Computed values

Within scalar-relativistic MP2, the isolated neutral Ir–Au diatomic system (lowest electronic state found, classical scattering, repulsive part of the potential, vs. center-of-mass energy) (remark: not checked against measurements; less sure, as one determinant describes the pair poorly) is found to have a momentum-transfer cross section at 100 eV of 5.62 Å² and a momentum-transfer cross section at 300 eV of 3.79 Å².
Within scalar-relativistic LDA, an isolated pair of neutral Cu and Hf atoms (lowest electronic state found, classical scattering by the repulsive part of the potential, by centre-of-mass energy) (remark: not checked against measurements) is found to have a momentum-transfer cross section at 100 eV of 4.07 Å², a momentum-transfer cross section at 300 eV of 2.66 Å², a momentum-transfer cross section at 1000 eV of 1.56 Å² and a momentum-transfer cross section at 3000 eV of 0.880 Å².
Within scalar-relativistic PBE0, the isolated neutral Si–V diatomic system (lowest electronic state found, classical scattering, repulsive part of the potential, vs. center-of-mass energy) (remark: not checked against measurements) is found to have a momentum-transfer cross section at 100 eV of 3.08 Å², a momentum-transfer cross section at 300 eV of 1.82 Å², a momentum-transfer cross section at 1000 eV of 0.816 Å² and a momentum-transfer cross section at 3000 eV of 0.365 Å².
the isolated neutral As–Sr diatomic system (lowest electronic state found, classical scattering, repulsive part of the potential, vs. center-of-mass energy) was studied in scalar-relativistic CCSD(T) (remark: not checked against measurements), where its momentum-transfer cross section at 100 eV equals 4.60 Å², its momentum-transfer cross section at 300 eV equals 2.76 Å², its momentum-transfer cross section at 1000 eV equals 1.46 Å² and its momentum-transfer cross section at 3000 eV equals 0.772 Å².
Within scalar-relativistic Hartree-Fock, the isolated neutral Sr–Cd diatomic system (lowest electronic state found, classical scattering, repulsive part of the potential, vs. center-of-mass energy) (remark: not checked against measurements) is found to have a momentum-transfer cross section at 100 eV of 5.13 Å², a momentum-transfer cross section at 300 eV of 3.17 Å², a momentum-transfer cross section at 1000 eV of 1.79 Å² and a momentum-transfer cross section at 3000 eV of 0.942 Å².
Within scalar-relativistic CCSD(T), the isolated neutral Br–Ta diatomic system (lowest electronic state found, classical scattering, repulsive part of the potential, vs. center-of-mass energy) (remark: not checked against measurements; less sure, as one determinant describes the pair poorly) is found to have a momentum-transfer cross section at 100 eV of 4.94 Å², a momentum-transfer cross section at 300 eV of 3.13 Å² and a momentum-transfer cross section at 1000 eV of 1.75 Å².
Within scalar-relativistic CCSD(T), the isolated neutral Cs–Bi diatomic system (lowest electronic state found, classical scattering, repulsive part of the potential, vs. center-of-mass energy) (remark: not checked against measurements) is found to have a momentum-transfer cross section at 100 eV of 6.75 Å², a momentum-transfer cross section at 300 eV of 4.26 Å², a momentum-transfer cross section at 1000 eV of 2.43 Å² and a momentum-transfer cross section at 3000 eV of 1.34 Å².
Within scalar-relativistic CCSD(T), the isolated neutral Na–Tc diatomic system (lowest electronic state found, classical scattering, repulsive part of the potential, vs. center-of-mass energy) (remark: not checked against measurements; less sure, as one determinant describes the pair poorly) is found to have a momentum-transfer cross section at 100 eV of 3.43 Å², a momentum-transfer cross section at 300 eV of 1.94 Å², a momentum-transfer cross section at 1000 eV of 0.959 Å² and a momentum-transfer cross section at 3000 eV of 0.453 Å².
an isolated pair of neutral Sc and Zr atoms (lowest electronic state found, classical scattering by the repulsive part of the potential, by centre-of-mass energy) was studied in scalar-relativistic LDA (remark: not checked against measurements), where its momentum-transfer cross section at 100 eV equals 3.95 Å², its momentum-transfer cross section at 300 eV equals 2.45 Å², its momentum-transfer cross section at 1000 eV equals 1.29 Å² and its momentum-transfer cross section at 3000 eV equals 0.631 Å².
Within scalar-relativistic CCSD(T), the isolated neutral Ar–Br diatomic system (lowest electronic state found, classical scattering, repulsive part of the potential, vs. center-of-mass energy) (remark: not checked against measurements) is found to have a momentum-transfer cross section at 100 eV of 4.10 Å², a momentum-transfer cross section at 300 eV of 2.40 Å² and a momentum-transfer cross section at 1000 eV of 1.14 Å².
Within scalar-relativistic PBE0, a single gas-phase pair of neutral Sr atoms (lowest electronic state found, classical scattering, repulsive part of the potential, vs. center-of-mass energy) (remark: not checked against measurements) is found to have a momentum-transfer cross section at 100 eV of 5.29 Å², a momentum-transfer cross section at 300 eV of 3.14 Å², a momentum-transfer cross section at 1000 eV of 1.60 Å² and a momentum-transfer cross section at 3000 eV of 0.831 Å².
Within scalar-relativistic LDA, the isolated neutral La–Os diatomic system (lowest electronic state found, classical scattering, repulsive part of the potential, vs. center-of-mass energy) (remark: not checked against measurements) is found to have a momentum-transfer cross section at 100 eV of 5.25 Å², a momentum-transfer cross section at 300 eV of 3.66 Å², a momentum-transfer cross section at 1000 eV of 2.20 Å² and a momentum-transfer cross section at 3000 eV of 1.25 Å².